[RPBE on rescaled r2SCAN geometries] cubic RuAl (space group Pm-3m, #221), freestanding 0.42 nm (110) film, thickness of 2 atomic planes (remark: this method missed its lab check on elements' work functions): workfunction ϕ = 4.42 eV
[r2SCAN+rVV10] bare W(110), full inhibitor layer of isopropanol (bound by iPrOH → C3H7O* + ½ H2), 1.48 nm² cell, 4.0 molecules per nm²: vacuum level relative to the Fermi level, E_vac − EF = 2.80 eV
[rev-vdW-DF2] an adlayer of CH on Si-terminated C54-TiSi2(111), 1.36 nm² cell (remark: the surface itself rearranges): Φ at 11.7 adsorbates per nm² = 4.04 eV, mean Bader charge per adsorbate at 11.7 per nm² = -1.76 e
[rev-vdW-DF2] CH3O adsorbate layer on Si-terminated PtSi(011), indexed with b < a < c, 1.58 nm² surface supercell (remark: the surface itself rearranges): Φ at 5.7 adsorbates per nm² = 3.97 eV, mean Bader charge per adsorbate at 5.7 per nm² = -0.80 e, Φ at 6.3 adsorbates per nm² = 3.85 eV, mean Bader charge per adsorbate at 6.3 per nm² = -0.80 e